elementary step CH2CCHCCH* + O* → CHCCHCCH* + OH* on Mo(110) by r2SCAN+rVV10//rev-vdW-DF2 (remark: the same calculation in rev-vdW-DF2 missed its lab check) -> energy barrier measured from the isolated adsorbed reactants 1.27 eV
reaction Ru(dmpd)* + O* → Ru* + CH3C(CH2)CHC(CH3)CH2O* on Ru(0001), dmpd: 2,4-dimethylpentadienyl by r2SCAN+rVV10//rev-vdW-DF2 (remark: the same calculation in rev-vdW-DF2 missed its lab check; the saddle is only one stage's, and another may be higher; DFT didn't follow the whole path; the saddle is mainly another motion than the bond's breaking) -> energy barrier measured from the isolated adsorbed reactants 2.49 eV